Calculated properties

[PBEsol+DMFT] Mn2FeS4 [Cm]: highest long-lived on-site d-electron moment in the paramagnetic (PM) phase = 3.839 μB, largest instantaneous d-shell moment m_inst = 3.973 μB
[PBEsol+DMFT] HgCuF5 [P-1], neutral V_Hg center, 28-atom supercell: highest long-lived on-site d-electron moment in the paramagnetic (PM) phase = 1.747 μB, largest instantaneous d-shell moment m_inst = 1.819 μB
[PBEsol+DMFT] RuLaK2O6 [No. 225], Rb replacing K, 1 in every 6 substituted: highest long-lived on-site d-electron moment in the paramagnetic (PM) phase = 0.515 μB, largest instantaneous d-shell moment m_inst = 1.761 μB
[PBEsol+DMFT] Ti2Al2BaO8 [P-3], Ge_Al center, 1-in-4 replacement: highest long-lived on-site d-electron moment in the paramagnetic (PM) phase = 0.955 μB, largest instantaneous d-shell moment m_inst = 1.365 μB
[PBEsol+DMFT] Pt2FeW [P4/mmm]: highest long-lived on-site d-electron moment in the paramagnetic (PM) phase = 2.607 μB, largest instantaneous d-shell moment m_inst = 2.805 μB
[PBEsol+DMFT] MgFeBi2O6 [R3], Sn substituting for Bi (site 2 of 2), 1 in 8: highest long-lived on-site d-electron moment in the paramagnetic (PM) phase = 4.698 μB, largest instantaneous d-shell moment m_inst = 4.725 μB
[PBEsol+DMFT] Co2PtAl3 [P4/mmm], (110) surface, 7.9 Å film: highest long-lived on-site d-electron moment in the paramagnetic (PM) phase = 0.584 μB, largest instantaneous d-shell moment m_inst = 1.441 μB, quasiparticle mass enhancement 1/Z = 1.778
[PBEsol+DMFT] VTe2 [P-3m1], Pt_V center, 1-in-9 replacement: highest long-lived on-site d-electron moment in the paramagnetic (PM) phase = 1.496 μB, largest instantaneous d-shell moment m_inst = 2.303 μB
[PBEsol+DMFT] Ti2HfMgO7 [C2]: highest long-lived on-site d-electron moment in the paramagnetic (PM) phase = 0.000 μB, largest instantaneous d-shell moment m_inst = 1.193 μB
[PBEsol+DMFT] ZnMn4N3 [P63/mmc]: highest long-lived on-site d-electron moment in the paramagnetic (PM) phase = 4.244 μB, largest instantaneous d-shell moment m_inst = 4.345 μB
[PBEsol+DMFT] Pd4W [I4/m]: highest long-lived on-site d-electron moment in the paramagnetic (PM) phase = 0.017 μB, largest instantaneous d-shell moment m_inst = 0.769 μB, quasiparticle mass enhancement 1/Z = 1.028
[PBEsol+DMFT] Cu2Pd5Sb [Fmmm]: highest long-lived on-site d-electron moment in the paramagnetic (PM) phase = 0.023 μB, largest instantaneous d-shell moment m_inst = 0.637 μB